structurally rearranged amorphous Si3N4 surface bearing NH2 and NH groups, one impact of a neutral 50 eV Ar atom, incident at 75° from the normal, on a line that passes 0.93 Å from H 0.8 Å below the top and 1.55 Å from N 1.4 Å below the top, slab at 0 K | r2SCAN molecular dynamics (remark: not checked against measurements; one trajectory, not a mean; a learned potential made the glass) | Ar kinetic energy after reflection 41.56 eV | fraction of incident energy retained by the reflected Ar 83.1 % | off-normal exit angle of the reflected Ar projectile 80 deg | total scattering angle of reflected Ar with respect to the incident beam direction 25 deg
non-crystalline SiO2 having 1.4 free OH groups per nm² of surface, one impact of a neutral 50 eV Ar atom, incident along the normal, aimed at a point 0.1 Å from the highest Si atom, on a line that passes 1.28 Å from O at the top and 1.96 Å from H 0.1 Å above the top, slab at 0 K | r2SCAN molecular dynamics (remark: not checked against measurements; the slab is thin for this impact; one trajectory, not a mean; a learned potential made the glass) | Ar kinetic energy after reflection 3.46 eV | fraction of incident energy retained by the reflected Ar 6.9 % | off-normal exit angle of the reflected Ar projectile 41 deg | total scattering angle of reflected Ar with respect to the incident beam direction 139 deg
initially bare Si(100), with buckled dimers (p(2×2)), after adding 13.5 Cl per nm², one impact of a neutral 25 eV Ar atom, incident along the normal, on a line that passes 1.76 Å from Cl 2.7 Å below the top and 1.50 Å from Si 7.7 Å below the top, slab at 0 K | r2SCAN molecular dynamics (remark: not checked against measurements; one trajectory, not a mean) | Ar kinetic energy after reflection 0.93 eV | fraction of incident energy retained by the reflected Ar 3.7 % | off-normal exit angle of the reflected Ar projectile 28 deg | total scattering angle of reflected Ar with respect to the incident beam direction 152 deg
chlorinated monoclinic HfO2(-111), with 2.3 terminal Cl and 6.9 bridging Cl per nm², one impact of a neutral 50 eV Ar atom, incident along the normal, on a line that passes 0.48 Å from Cl 1.1 Å above the top and 1.72 Å from Hf 0.6 Å below the top, slab at 0 K | r2SCAN molecular dynamics (remark: not checked against measurements; one trajectory, not a mean) | Ar kinetic energy after reflection 3.01 eV | fraction of incident energy retained by the reflected Ar 6.0 % | off-normal exit angle of the reflected Ar projectile 9 deg | total scattering angle of reflected Ar with respect to the incident beam direction 171 deg